## Tl2PbHfS4 [C2/c]
r²SCAN+rVV10 results
u_rms(Tl) along a at 298 K: 0.157 Å
root-mean-square displacement of thallium atoms along b at 298 K: 0.152 Å
rms vibrational amplitude of thallium in the c direction at 298 K: 0.151 Å
u_rms(Pb) along a at 298 K: 0.136 Å
root-mean-square displacement of lead atoms along b at 298 K: 0.116 Å
rms vibrational amplitude of lead in the c direction at 298 K: 0.118 Å

## Cu6Zn3As4S12 [R3]
r²SCAN results
thermal-expansion term (dE_g/dT)_TE at 300 K: -0.03 meV/K
thermal-expansion term of the zero-point band-gap renormalisation: -7 meV
thermal expansion contribution to the band gap renormalization at 300 K (including zero-point expansion): -12 meV

## Li4Ta3NbO12 [R3]
r²SCAN results
high-frequency dielectric constant: 4.72
ε0 − ε∞: 33.2
refr. index: 2.17
birefringence Δn: 0.004
reflectivity below the band gap: 0.137
electronic polarisability: 27.8 Å³ per formula unit

## Ca3PN [Pm-3m]
r²SCAN with spin–orbit coupling results
intrinsic conductivity normalised by the relaxation time τ at 600 K: 9.5e-05 ×10¹⁸ per Ω m s
intrinsic conductivity normalised by the relaxation time τ at 900 K: 0.0069 ×10¹⁸ per Ω m s